Simulation summary

formula, symmetry, case, theory, remark, result, observed
Sc2O3, No. 167, temperature: 300, r2SCAN meta-GGA, -, lattice thermal conductivity in its best direction at 300 K by the Boltzmann equation in r2SCAN 15.82 W/(m K); mean lattice thermal conductivity with one isotope of each element at 300 K by the Boltzmann equation in r2SCAN 15.79 W/(m K); share of the heat-carrying phonons' scattering that is by four-phonon collisions at 300 K by the Boltzmann equation in r2SCAN 3.5 %; free path beyond which half of the heat is carried at 300 K by the Boltzmann equation in r2SCAN 51.7 nm; lattice thermal conductivity along a at 300 K by the Boltzmann equation in r2SCAN 15.82 W/(m K); lattice thermal conductivity along b at 300 K by the Boltzmann equation in r2SCAN 15.82 W/(m K), "Sc2O3 (cubic, Ia-3): thermal conductivity = 18 W/(m K)"
ZnSi2Te, No. 160, temperature: 300, r²SCAN+rVV10, -, lattice thermal conductivity in its best direction at 300 K by the Boltzmann equation in r2SCAN 24.21 W/(m K); mean lattice thermal conductivity with one isotope of each element at 300 K by the Boltzmann equation in r2SCAN 22.66 W/(m K); share of the heat-carrying phonons' scattering that is by four-phonon collisions at 300 K by the Boltzmann equation in r2SCAN 14.3 %; free path beyond which half of the heat is carried at 300 K by the Boltzmann equation in r2SCAN 60.8 nm; lattice thermal conductivity along a at 300 K by the Boltzmann equation in r2SCAN 24.21 W/(m K); lattice thermal conductivity along b at 300 K by the Boltzmann equation in r2SCAN 24.21 W/(m K), -
HfTi2O6, No. 60, temperature: 300, r2SCAN meta-GGA, -, lattice thermal conductivity in its best direction at 300 K by the Boltzmann equation in r2SCAN 2.85 W/(m K); mean lattice thermal conductivity with one isotope of each element at 300 K by the Boltzmann equation in r2SCAN 2.33 W/(m K); share of the heat-carrying phonons' scattering that is by four-phonon collisions at 300 K by the Boltzmann equation in r2SCAN 10.0 %; free path beyond which half of the heat is carried at 300 K by the Boltzmann equation in r2SCAN 2.5 nm; lattice thermal conductivity along a at 300 K by the Boltzmann equation in r2SCAN 2.15 W/(m K); lattice thermal conductivity along b at 300 K by the Boltzmann equation in r2SCAN 1.91 W/(m K), -
Y4GeSi3O14, No. 6, temperature: 300, r2SCAN meta-GGA, -, lattice thermal conductivity in its best direction at 300 K by the Boltzmann equation in r2SCAN 7.05 W/(m K); mean lattice thermal conductivity with one isotope of each element at 300 K by the Boltzmann equation in r2SCAN 6.58 W/(m K); share of the heat-carrying phonons' scattering that is by four-phonon collisions at 300 K by the Boltzmann equation in r2SCAN 3.5 %; free path beyond which half of the heat is carried at 300 K by the Boltzmann equation in r2SCAN 66.5 nm; lattice thermal conductivity along a at 300 K by the Boltzmann equation in r2SCAN 6.81 W/(m K); lattice thermal conductivity along b at 300 K by the Boltzmann equation in r2SCAN 6.28 W/(m K), -
Pb4AsP3, No. 148, -, r²SCAN+rVV10, -, lattice thermal conductivity in its best direction at 300 K by the Boltzmann equation in r2SCAN 1.84 W/(m K), -
Ge2SiAs, No. 166, -, r²SCAN+D4, -, lattice thermal conductivity in its best direction at 300 K by the Boltzmann equation in r2SCAN 46.29 W/(m K), -
PtSi2S6, No. 162, temperature: 300, r²SCAN+rVV10, -, lattice thermal conductivity in its best direction at 300 K by the Boltzmann equation in r2SCAN 38.77 W/(m K); mean lattice thermal conductivity with one isotope of each element at 300 K by the Boltzmann equation in r2SCAN 27.08 W/(m K); share of the heat-carrying phonons' scattering that is by four-phonon collisions at 300 K by the Boltzmann equation in r2SCAN 2.4 %; free path beyond which half of the heat is carried at 300 K by the Boltzmann equation in r2SCAN 115.3 nm; lattice thermal conductivity along a at 300 K by the Boltzmann equation in r2SCAN 38.77 W/(m K); lattice thermal conductivity along b at 300 K by the Boltzmann equation in r2SCAN 38.77 W/(m K), -
Zn2Pt2SnO8, No. 6, -, r2SCAN meta-GGA, -, lattice thermal conductivity in its best direction at 300 K by the Boltzmann equation in r2SCAN 28.37 W/(m K), -
Ca7Si2Bi2, No. 166, temperature: 300, r2SCAN meta-GGA, -, lattice thermal conductivity in its best direction at 300 K by the Boltzmann equation in r2SCAN 1.89 W/(m K); mean lattice thermal conductivity with one isotope of each element at 300 K by the Boltzmann equation in r2SCAN 1.70 W/(m K); share of the heat-carrying phonons' scattering that is by four-phonon collisions at 300 K by the Boltzmann equation in r2SCAN 5.6 %; free path beyond which half of the heat is carried at 300 K by the Boltzmann equation in r2SCAN 31.5 nm; lattice thermal conductivity along a at 300 K by the Boltzmann equation in r2SCAN 1.89 W/(m K); lattice thermal conductivity along b at 300 K by the Boltzmann equation in r2SCAN 1.89 W/(m K), -
In2WN4, No. 227, "temperature: 300, grain: 20", r²SCAN+rVV10, -, lattice thermal conductivity in its best direction at 300 K by the Boltzmann equation in r2SCAN 22.08 W/(m K); mean lattice thermal conductivity with one isotope of each element at 300 K by the Boltzmann equation in r2SCAN 22.22 W/(m K); share of the heat-carrying phonons' scattering that is by four-phonon collisions at 300 K by the Boltzmann equation in r2SCAN 6.5 %; free path beyond which half of the heat is carried at 300 K by the Boltzmann equation in r2SCAN 152.8 nm; lattice thermal conductivity along a at 300 K by the Boltzmann equation in r2SCAN 22.08 W/(m K); lattice thermal conductivity along b at 300 K by the Boltzmann equation in r2SCAN 22.08 W/(m K), -
VOF3, No. 88, temperature: 300, r2SCAN meta-GGA, -, lattice thermal conductivity in its best direction at 300 K by the Boltzmann equation in r2SCAN 1.07 W/(m K); mean lattice thermal conductivity with one isotope of each element at 300 K by the Boltzmann equation in r2SCAN 0.88 W/(m K); share of the heat-carrying phonons' scattering that is by four-phonon collisions at 300 K by the Boltzmann equation in r2SCAN 22.0 %; free path beyond which half of the heat is carried at 300 K by the Boltzmann equation in r2SCAN 8.2 nm; lattice thermal conductivity along a at 300 K by the Boltzmann equation in r2SCAN 1.07 W/(m K); lattice thermal conductivity along b at 300 K by the Boltzmann equation in r2SCAN 1.07 W/(m K), -
Be2ZnPo3, Fdd2, temperature: 300, r2SCAN meta-GGA, -, lattice thermal conductivity in its best direction at 300 K by the Boltzmann equation in r2SCAN 12.30 W/(m K); mean lattice thermal conductivity with one isotope of each element at 300 K by the Boltzmann equation in r2SCAN 11.12 W/(m K); share of the heat-carrying phonons' scattering that is by four-phonon collisions at 300 K by the Boltzmann equation in r2SCAN 10.7 %; free path beyond which half of the heat is carried at 300 K by the Boltzmann equation in r2SCAN 236.9 nm; lattice thermal conductivity along a at 300 K by the Boltzmann equation in r2SCAN 12.30 W/(m K); lattice thermal conductivity along b at 300 K by the Boltzmann equation in r2SCAN 9.52 W/(m K), -
B2O3, Aea2, temperature: 300, r2SCAN meta-GGA, -, lattice thermal conductivity in its best direction at 300 K by the Boltzmann equation in r2SCAN 66.43 W/(m K); mean lattice thermal conductivity with one isotope of each element at 300 K by the Boltzmann equation in r2SCAN 63.57 W/(m K); share of the heat-carrying phonons' scattering that is by four-phonon collisions at 300 K by the Boltzmann equation in r2SCAN 8.4 %; free path beyond which half of the heat is carried at 300 K by the Boltzmann equation in r2SCAN 167.8 nm; lattice thermal conductivity along a at 300 K by the Boltzmann equation in r2SCAN 57.13 W/(m K); lattice thermal conductivity along b at 300 K by the Boltzmann equation in r2SCAN 64.24 W/(m K), B2O3 (amorphous): thermal conductivity = 0.58 W/(m K) (300 K)
BeSiO3, No. 72, temperature: 300, r2SCAN meta-GGA, -, lattice thermal conductivity in its best direction at 300 K by the Boltzmann equation in r2SCAN 38.20 W/(m K); mean lattice thermal conductivity with one isotope of each element at 300 K by the Boltzmann equation in r2SCAN 31.53 W/(m K); share of the heat-carrying phonons' scattering that is by four-phonon collisions at 300 K by the Boltzmann equation in r2SCAN 8.6 %; free path beyond which half of the heat is carried at 300 K by the Boltzmann equation in r2SCAN 96.5 nm; lattice thermal conductivity along a at 300 K by the Boltzmann equation in r2SCAN 38.20 W/(m K); lattice thermal conductivity along b at 300 K by the Boltzmann equation in r2SCAN 25.88 W/(m K), -
BaCaSn2Te2O12, No. 147, -, r2SCAN meta-GGA, -, lattice thermal conductivity in its best direction at 300 K by the Boltzmann equation in r2SCAN 7.81 W/(m K), -
tungstenite (WS2), No. 194, -, r²SCAN+rVV10, -, lattice thermal conductivity in its best direction at 300 K by the Boltzmann equation in r2SCAN 201.54 W/(m K), -
YV(BO3)2, No. 148, temperature: 300, r2SCAN meta-GGA, without scattering by spins, lattice thermal conductivity in its best direction at 300 K by the Boltzmann equation in r2SCAN 9.39 W/(m K); mean lattice thermal conductivity with one isotope of each element at 300 K by the Boltzmann equation in r2SCAN 9.08 W/(m K); lattice thermal conductivity along a at 300 K by the Boltzmann equation in r2SCAN 9.39 W/(m K); lattice thermal conductivity along b at 300 K by the Boltzmann equation in r2SCAN 9.39 W/(m K); lattice thermal conductivity along c at 300 K by the Boltzmann equation in r2SCAN 8.18 W/(m K), -
Be7SnTe8, No. 156, temperature: 300, r²SCAN+rVV10, -, lattice thermal conductivity in its best direction at 300 K by the Boltzmann equation in r2SCAN 15.97 W/(m K); mean lattice thermal conductivity with one isotope of each element at 300 K by the Boltzmann equation in r2SCAN 13.94 W/(m K); share of the heat-carrying phonons' scattering that is by four-phonon collisions at 300 K by the Boltzmann equation in r2SCAN 10.0 %; free path beyond which half of the heat is carried at 300 K by the Boltzmann equation in r2SCAN 49.4 nm; lattice thermal conductivity along a at 300 K by the Boltzmann equation in r2SCAN 15.97 W/(m K); lattice thermal conductivity along b at 300 K by the Boltzmann equation in r2SCAN 15.97 W/(m K), -
BeGeN2, Pna21, -, r2SCAN meta-GGA, -, lattice thermal conductivity in its best direction at 300 K by the Boltzmann equation in r2SCAN 68.83 W/(m K); ratio of the lattice thermal conductivity to the linear expansion at 300 K in r2SCAN 16.29 MW/m, -
ZrW2N4, No. 60, temperature: 300, r2SCAN meta-GGA, -, lattice thermal conductivity in its best direction at 300 K by the Boltzmann equation in r2SCAN 37.09 W/(m K); mean lattice thermal conductivity with one isotope of each element at 300 K by the Boltzmann equation in r2SCAN 29.03 W/(m K); share of the heat-carrying phonons' scattering that is by four-phonon collisions at 300 K by the Boltzmann equation in r2SCAN 4.1 %; free path beyond which half of the heat is carried at 300 K by the Boltzmann equation in r2SCAN 68.7 nm; lattice thermal conductivity along a at 300 K by the Boltzmann equation in r2SCAN 10.12 W/(m K); lattice thermal conductivity along b at 300 K by the Boltzmann equation in r2SCAN 31.01 W/(m K), -
Sn3As4, No. 215, temperature: 300, r²SCAN+rVV10, -, lattice thermal conductivity in its best direction at 300 K by the Boltzmann equation in r2SCAN 9.51 W/(m K); mean lattice thermal conductivity with one isotope of each element at 300 K by the Boltzmann equation in r2SCAN 9.87 W/(m K); share of the heat-carrying phonons' scattering that is by four-phonon collisions at 300 K by the Boltzmann equation in r2SCAN 9.0 %; free path beyond which half of the heat is carried at 300 K by the Boltzmann equation in r2SCAN 63.9 nm; lattice thermal conductivity along a at 300 K by the Boltzmann equation in r2SCAN 9.51 W/(m K); lattice thermal conductivity along b at 300 K by the Boltzmann equation in r2SCAN 9.51 W/(m K), -
NaGa4N4H, No. 156, temperature: 300, r2SCAN meta-GGA, -, lattice thermal conductivity in its best direction at 300 K by the Boltzmann equation in r2SCAN 57.14 W/(m K); mean lattice thermal conductivity with one isotope of each element at 300 K by the Boltzmann equation in r2SCAN 42.07 W/(m K); share of the heat-carrying phonons' scattering that is by four-phonon collisions at 300 K by the Boltzmann equation in r2SCAN 8.0 %; free path beyond which half of the heat is carried at 300 K by the Boltzmann equation in r2SCAN 78.0 nm; lattice thermal conductivity along a at 300 K by the Boltzmann equation in r2SCAN 57.14 W/(m K); lattice thermal conductivity along b at 300 K by the Boltzmann equation in r2SCAN 57.14 W/(m K), -
WMoSe2S2, No. 6, temperature: 300, r²SCAN+rVV10, -, lattice thermal conductivity in its best direction at 300 K by the Boltzmann equation in r2SCAN 69.18 W/(m K); mean lattice thermal conductivity with one isotope of each element at 300 K by the Boltzmann equation in r2SCAN 44.34 W/(m K); share of the heat-carrying phonons' scattering that is by four-phonon collisions at 300 K by the Boltzmann equation in r2SCAN 2.0 %; free path beyond which half of the heat is carried at 300 K by the Boltzmann equation in r2SCAN 180.2 nm; lattice thermal conductivity along a at 300 K by the Boltzmann equation in r2SCAN 51.49 W/(m K); lattice thermal conductivity along b at 300 K by the Boltzmann equation in r2SCAN 69.18 W/(m K), -
Mo2AsTe4, P-3m1, temperature: 300, r²SCAN+rVV10, -, lattice thermal conductivity in its best direction at 300 K by the Boltzmann equation in r2SCAN 28.24 W/(m K); mean lattice thermal conductivity with one isotope of each element at 300 K by the Boltzmann equation in r2SCAN 20.28 W/(m K); share of the heat-carrying phonons' scattering that is by four-phonon collisions at 300 K by the Boltzmann equation in r2SCAN 5.8 %; free path beyond which half of the heat is carried at 300 K by the Boltzmann equation in r2SCAN 96.2 nm; lattice thermal conductivity along a at 300 K by the Boltzmann equation in r2SCAN 28.24 W/(m K); lattice thermal conductivity along b at 300 K by the Boltzmann equation in r2SCAN 28.24 W/(m K), -